DFT results

Formula; Method; Remark; Result
reaction Pt(Cp)* + O* → Pt(cyclo[CCHCHCHCH])* + OH* on Pt(111); harmonic transition-state theory on r²SCAN+rVV10//rev-vdW-DF2; the same calculation in rev-vdW-DF2 missed its lab check on barriers; "base-10 logarithm of the per-site forward rate constant in s⁻¹ at 200 °C and unit coverages 0.7; base-10 logarithm of the per-site forward rate constant in s⁻¹ at 300 °C and unit coverages 2.6; base-10 logarithm of the per-site forward rate constant in s⁻¹ at 400 °C and unit coverages 4.0"
scission of surface-bound CCF into surface-bound CF and a carbon adatom on Ir(100); harmonic transition-state theory on optB88-vdW//rev-vdW-DF2; the same calculation in rev-vdW-DF2 missed its lab check on barriers; "log10 k_f(200 °C) in s⁻¹ 2.3; log10 k_f(300 °C) in s⁻¹ 4.2; log10 k_f(400 °C) in s⁻¹ 5.5; base-10 logarithm of the per-site reverse rate constant in s⁻¹ at 300 °C and unit coverages -2.5"